DFT results

Q: What does r2SCAN on HSE06 geometries give for a vacant indium site in bixbyite diindium trioxide (charge +1, spin 1, on the In site with 6 O at a mean 2.19 Å, about C1 symmetry, nucleus: In with 6 O at 2.12 to 2.47 Å, 4.17 Å from the atom with the most spin, mean of 2 alike) (remark: a lower, rearranged state exists; the state is in doubt; the isotropic part lacks core polarization)?
A: The isotropic ¹¹⁵In hyperfine coupling a is -19.2 MHz and the axial ¹¹⁵In hyperfine coupling b (A∥ = a + 2b) is 0.23 MHz.